First-principles data

Within PBEsol, V/N co-substituted anatase TiO₂ with 1 V on the Ti sublattice and 1 N on the O sublattice per 8 f.u. (most stable configuration found, fully relaxed cell, Cm symmetry, parent anatase axes a ≤ b) (remark: not checked against measurements) is found to have a lattice parameter along the a axis of 3.749 angstrom, a unit-cell edge length b of 3.819 angstrom, a c-axis lattice constant of 9.440 angstrom, a unit-cell volume per formula unit (V/Z) of 33.80 Å³ and a maximum deviation of the cell angles from 90° of 0.3 degrees.
the aqueous cleavage of the Ti-O bond of Ti(OH)3-OTi(OH)3 (a cluster model of TiO2) by HO2⁻ (keeping its O-O bond) (3 further explicit waters, etchant at 1 mol/L, an alternative to the lowest path found, a path on which the metal first binds the new group) was studied in LC-ωPBE-D3(BJ)/SMD//B3LYP-D4 (remark: this method missed its lab check; the metal has fewer neighbors than in many solids, so may react far more easily than its film; the metal may hold too few waters; ωB97M-V's barriers on metals are below measured ones; forms with a further bridge, which can be much lower, were left out), where its overall free-energy barrier ΔG‡ (25 °C, largest climb from the reactants or any earlier minimum) equals 48.7 kJ/mol.